Calculated properties

We ran DFT (PBEsol) on CaAl₂SiS₆ in Cmce and found that its modulus of elasticity in shear is 21 GPa and its elastic modulus is 53 GPa.

We ran DFT (r2SCAN) on Li₂PdH₄ in Cmce and found that its modulus of elasticity in shear is 26 GPa and its elastic modulus is 67 GPa.

We ran r2SCAN+rVV10 on Mg₄InGa₃Sb₄Se₄ in P3m1 and found that its modulus of elasticity in shear is 23 GPa and its elastic modulus is 60 GPa.

We ran DFT (r2SCAN) on Cu4Cd2Zn in R-3 and found that its modulus of elasticity in shear is 33 GPa and its elastic modulus is 90 GPa.